Computed values

Within r2SCAN+rVV10, Ta<sub>4</sub>Ni<sub>20</sub>Po<sub>3</sub>TeSe<sub>4</sub> [Amm2] is found to have an E<sub>exf</sub> of 34.1 meV Å⁻² and an exfoliation energy per unit area without the van der Waals term of 11.4 meV Å⁻².
Within r2SCAN+rVV10, 4Hb-TaS<sub>2</sub> is found to have an E<sub>exf</sub> of 24.5 meV Å⁻² and an exfoliation energy per unit area without the van der Waals term of 5.5 meV Å⁻².